First-principles data

According to DFT-r2SCAN, tetragonal LaNiCuGe2 (P4/nmm, #129) has a plasma frequency of 4.96 eV, a rms Fermi velocity of 6.41 ×10⁵ m/s, a resistivity times mean free path of 13.4 ×10⁻¹⁶ Ω m², a lowest plasma frequency of 3.97 eV, a highest plasma frequency of 5.38 eV and a resistivity times mean free path along best axis of 11.2 ×10⁻¹⁶ Ω m². According to DFT-r2SCAN, hexagonal BaAuSi (P-6m2, #187) has a plasma frequency of 4.50 eV, a rms Fermi velocity of 5.80 ×10⁵ m/s, a resistivity times mean free path of 17.1 ×10⁻¹⁶ Ω m², a lowest plasma frequency of 1.35 eV, a highest plasma frequency of 5.43 eV and a resistivity times mean free path along best axis of 12.3 ×10⁻¹⁶ Ω m². According to DFT-r2SCAN, hexagonal BaRh2Zn3 (P6/mmm, #191) has a plasma frequency of 3.03 eV, a rms Fermi velocity of 5.26 ×10⁵ m/s, a resistivity times mean free path of 30.1 ×10⁻¹⁶ Ω m², a lowest plasma frequency of 2.80 eV, a highest plasma frequency of 3.43 eV and a resistivity times mean free path along best axis of 24.4 ×10⁻¹⁶ Ω m². According to DFT-r2SCAN, monoclinic Ca2AlSn2 (C2/m, #12) has a plasma frequency of 2.21 eV, a rms Fermi velocity of 4.10 ×10⁵ m/s, a resistivity times mean free path of 43.9 ×10⁻¹⁶ Ω m², a lowest plasma frequency of 1.93 eV, a highest plasma frequency of 2.51 eV and a resistivity times mean free path along best axis of 35.9 ×10⁻¹⁶ Ω m².